Calculated properties

Calculations on PdTeO3 (No. 11) (-1% (001) biaxial strain) with r2SCAN+rVV10 yield a lattice constant a of 3.847 Å, a lattice constant b of 6.182 Å, a lattice constant c of 6.460 Å, a density of 6.266 g/cm³, a mean distance to the nearest neighbour of 1.930 Å and a shortest distance from Te to its first shell of neighbours of 1.891 Å.
With PBEsol, we obtain for NbAlN2 (I41/amd) a formation energy of -1.12 eV per atom.
With r2SCAN, we obtain for Lu3CuAg2O6 (C2/m) a highest zone-centre vibration of the computed cell of 641.7 cm⁻¹ and an energy of mixing from LuCuO2 and LuAgO2 in the R-3m structure of 14.99 meV/atom.
Calculations on MgPbSSe (No. 187) with LDA (remark: doubtful) yield a mean electronic relative permittivity of 10.85 and a long-wavelength refractive index (mean over directions) of 3.294.
Calculations on B3GaP4 (No. 156) with r2SCAN yield a lattice constant a of 3.337 Å, a lattice constant c of 11.28 Å, a density of 3.452 g/cm³ and a mean distance to the nearest neighbour of 2.018 Å.
With optB88-vdW, we obtain for TaPO5 (No. 129) (keeping the TaSbO5 lattice) a calculated band gap of 2.74 eV.
With HSE06, we obtain for SnGe2Si2C (No. 1) a formation energy of 0.25 eV per atom.
Calculations on SrNb2Se6 (strontium niobium selenide) (No. 12) with r2SCAN (remark: without LO-TO splitting) yield a highest zone-center phonon frequency of 301 cm⁻¹.